Computed values

YBiTe<sub>3</sub> (#160) by r²SCAN+rVV10 => calculated VBM–CBM gap 1.26 eV
pyrochlore Sm<sub>2</sub>Ti<sub>2</sub>O<sub>7</sub> by Boltzmann equation in the hybrid HSE06 => HSE06 mean relative line width of the phonon modes at room temperature from the Peierls-Boltzmann equation 33.10 %
Be<sub>2</sub>GeSiP<sub>4</sub> (#82) by ensemble Monte Carlo (on r²SCAN's valleys corrected by HSE06) => electron drift velocity reduction from E<sub>peak</sub> to 2E_peak 7 %, peak electron drift velocity 1.23 10⁷ cm/s, field E at which electron v<sub>d</sub> reaches 90% of v<sub>max</sub> 27 kV/cm, electron mobility parallel to the electric field (Monte Carlo) 1100 cm²/Vs, average carrier energy for electrons under a 100 kV/cm applied field 0.295 eV, mean electron velocity over the first 50 nm of travel (E = 100 kV/cm) 1.50 10⁷ cm/s
MgCdTeS (#156) by AMSET without the carriers' screening of phonons (r²SCAN's bands fitted to HSE06's, with spin-orbit coupling) => Fröhlich scattering fraction for holes in the impurity-free crystal at 900 K 91 %, p-type power factor anisotropy at 900 K (AMSET, best-axis peak over worst-axis value at the same doping) 74.6, maximum p-type power factor along the best axis at 900 K from AMSET 8.3 μW/(cm K²), hole conductivity σ<sub>p</sub> from AMSET (10¹⁹ holes/cm³, 900 K) 17 S/cm, hole drift mobility μ computed using AMSET at a carrier density of 10¹⁹ cm⁻³ and 900 K 11 cm²/Vs